First-principles data

DFT-HSE06 predicts that AlMn2Si (space group P4/mmm, no. 123) (remark: doubtful: the cells may be in different spin or electronic states, so their differences needn't come from the stated change; without LO-TO splitting) has a top zone-centre optical mode of 410 cm⁻¹.